We ran r2SCAN on Na2Bi2S3O (Imm2, #44) and found that its average distance from O to its 6 nearest neighbors is 2.717 Å.